When a nitrogen-for-oxygen substitution adjacent to an aluminum-for-hafnium substitution in m-HfO2 (charge +3, spin 1/2, on the O site with 3 Hf at a mean 2.08 Å, about C1 symmetry, nucleus: O with 1 Al at 1.85 Å and 3 Hf at 2.19 to 2.26 Å, 2.61 Å from the atom with the most spin) is calculated with DD-PBE0 on HSE06 geometries, the isotropic hyperfine interaction with the oxygen-17 nucleus is -2.20 MHz, the electron–nuclear dipolar coupling constant T for ¹⁷O (A∥ = A_iso + 2T) is -2.24 MHz, the ¹⁷O NQCC is 1.16 MHz and the spin density integrated over the atom's Voronoi cell is 0.012 electrons. We ran DD-PBE0 on HSE06 geometries on interstitial Na in alpha-quartz SiO2 in P3221 (charge 0, spin 1/2, about C1 symmetry, nucleus: O with 2 Si at 1.60 to 1.61 Å, 3.73 Å from the atom with the most spin) (remark: this charge is never the stable one) and found that its isotropic hyperfine interaction with the oxygen-17 nucleus is -10.2 MHz, its electron–nuclear dipolar coupling constant T for ¹⁷O (A∥ = A_iso + 2T) is -1.03 MHz, its ¹⁷O NQCC is -5.63 MHz and its spin density integrated over the atom's Voronoi cell is 0.027 electrons. When a nitrogen-for-oxygen substitution in θ-Al2O3 in C2/m, #12 (charge 0, spin 1/2, on the O site with 3 Al at a mean 1.79 Å, about Cs symmetry, nucleus: O with 3 Al at 1.76 to 1.88 Å, 2.61 Å from the atom with the most spin) is calculated with HSE06 hybrid DFT, the isotropic hyperfine interaction with the oxygen-17 nucleus is -22.1 MHz, the electron–nuclear dipolar coupling constant T for ¹⁷O (A∥ = A_iso + 2T) is -9.57 MHz, the ¹⁷O NQCC is 3.13 MHz, the quadrupolar asymmetry parameter η_Q is 0.38, the spin density integrated over the atom's Voronoi cell is 0.054 electrons and the local s-channel spin population (PAW-sphere projection) is 0.003 electrons.